Computed values

We ran PBEsol+D3(BJ) on calcium difluoride (P4_2/mnm, No. 136) (pressurized to 2.5 GPa) and found that its enthalpy referenced to the fluorite-type polymorph is 153.3 meV/atom.
We ran CHGNet 0.3.0+D3(BJ) (machine-learned potential) on PbZnI4 (P3m1) (+1.2% biaxial strain in the (0001) plane) and found that its volume is 36.1 Å³/atom.
We ran HSE03 on Co3ZnF8 (P2/m) (remark: doubtful: the run may have ended in a false, metastable or unconverged electronic or spin state) and found that its calculated electronic band gap is 4.25 eV.
When HfNbGe4 (F222, No. 22) is calculated with r2SCAN+rVV10, the DOS near E_F (about ±0.2 eV) is 0.299 states/eV per atom.
When SiNbCN (P4/mmm, No. 123) is calculated with MACE-MPA-0 (machine-learned potential), the K_0 is 242 GPa.
When GaBN2 (P-6m2, No. 187) is calculated with rev-vdW-DF2 (remark: doubtful), the harmonic mean of the directional hole effective masses is 0.528 m₀.
When LiAgCl2 (Pmn2_1, No. 31) is calculated with DFT (r2SCAN), the static ε_r is 5.5.
We ran DFT (r2SCAN) on HfTiO4 (C2/m) and found that its calculated min. direct gap is 3.420 eV.